derived from HSE06, and from the study of self-trapping (r2SCAN, with the carrier's self-interaction removed) predicts that LiCa2CuN2 (space group P42/mnm) has a calculated energy gap minus the level depth of the self-trapped hole polaron of 1.66 eV.
derived from HSE06, and from the study of self-trapping (r2SCAN, with the carrier's self-interaction removed) predicts that KNa$_{2}$BN$_{2}$ (space group I4/mmm) has a calculated energy gap minus the level depth of the self-trapped hole polaron of 1.73 eV.
derived from HSE06, and from the study of self-trapping (r2SCAN, with the carrier's self-interaction removed) predicts that KLiZnO$_{2}$ (space group C2/m) has a calculated energy gap minus the level depth of the self-trapped hole polaron of 2.82 eV.
derived from HSE06, and from the study of self-trapping (r2SCAN, with the carrier's self-interaction removed) gives ThTa2O7 (space group C2/m) a calculated energy gap minus the level depth of the self-trapped hole polaron of 2.05 eV.
derived from HSE06, and from the study of self-trapping (r2SCAN+rVV10, with the carrier's self-interaction removed) gives Na3YBr6 (space group P21/c) a calculated energy gap minus the level depth of the self-trapped hole polaron of 3.28 eV.
derived from HSE06, and from the study of self-trapping (r2SCAN, with the carrier's self-interaction removed) predicts that Th(SeO$_{3}$)$_{2}$ (space group P2$_{1}$/c) has a calculated energy gap minus the level depth of the self-trapped hole polaron of 3.66 eV.